Simulation summary

With WC, we obtain for the (010) surface of Y2Rh2Zn (C2/c) (5.3 Å film) a work function Φ of 2.6 eV.
With DFT-PBEsol, we obtain for NbRuP (010) (Pnma) (3.7 Å film) a work function Φ of 4.5 eV.
With mBEEF, we obtain for the (10-10) surface of LaAg3Sb2 (P-3m1) (8.0 Å film) a work function Φ of 4.3 eV.
With DFT-PBEsol, we obtain for the (11-20) surface of CaLaNi4Ge2 (P-6m2) (4.1 Å film) a work function Φ of 3.7 eV.
With HISS, we obtain for a 2D sheet of IrCo3Te8 (C2/m) (2 layers) a work function Φ of 5.5 eV.
With DFT (LDA), we obtain for BaRhIrSn2 (100) (I-4m2) (6.7 Å film) a work function Φ of 3.8 eV.
Calculations on the (110) surface of ScTe (P4/nmm) (5.6 Å film) with DFT-PBEsol yield a work function Φ of 3.7 eV.
Calculations on the (10-10) surface of LaPd2Ga (P63/mmc) (3.8 Å film) with DFT-PBEsol yield a work function Φ of 3.2 eV.